compound & symmetry & system & theory & remark & formation energy [eV] \\
\hline
ScGeSe & P4/nmm & neutral germanium vacancy (V_{Ge}), relative to the pure elements, supercell of 24 atoms & MS-B86bl & doubtful: it includes the strain energy of another functional's geometry & 0.93 \\
ZnAg7Au3 & P3 & neutral zinc-on-silver antisite defect (Zn_{Ag}) (next to 9 Ag and 3 Au), relative to the pure elements, supercell of 33 atoms & LDA & doubtful: it includes the strain energy of another functional's geometry & -0.15 \\
VCu2AgSe4 & P-42m & neutral silver-on-copper antisite defect (Ag_{Cu}), relative to the pure elements, supercell of 32 atoms & r²SCAN & - & 0.64 \\
Ni4ScMg & F-43m & neutral magnesium-on-nickel antisite defect (Mg_{Ni}), relative to the pure elements, supercell of 24 atoms & PBEsol & - & 1.18 \\
ordered Cd0.375Zn0.625Te & Pmm2 & neutral tellurium vacancy (V_{Te}) (site 5 of 6), relative to the pure elements, supercell of 32 atoms & LDA & doubtful: it includes the strain energy of another functional's geometry & 3.03 \\
Rh3HfGe2 & P63/mmc & neutral rhodium interstitial (Rh_{i}), relative to the pure elements, supercell of 36 atoms & r²SCAN & - & 1.87 \\
TiHfS2Se2 & P2/m & neutral selenium vacancy (V_{Se}), relative to the pure elements, supercell of 24 atoms & r²SCAN+D3(BJ) & - & 2.87 \\
Si5C & Cmc21 & neutral fluorine in an interstitial position (F_{i}), 60-atom supercell, C-rich conditions & HSE06 & doubtful: it includes the strain energy of another functional's geometry & -2.95 \\
CoIr2Ru & I-4m2 & neutral cobalt vacancy (V_{Co}), relative to the pure elements, supercell of 32 atoms & MACE-MPA-0 (machine-learned potential) & - & 1.86 \\
NbCoGe2 & P4/nmm & neutral niobium vacancy (V_{Nb}), relative to the pure elements, supercell of 32 atoms & PBEsol & - & 2.46 \\
La5Pd5Zn2 & C2/m & neutral La vacancy (10-fold site), 36-atom cell, from the pure elements & vdW-DF & doubtful: it includes the strain energy of another functional's geometry & 1.72 \\
InGa2PAs2 & P3m1 & neutral As vacancy (next to 4 In), 36-atom cell, from the pure elements & r²SCAN+D4 & - & 1.99 \\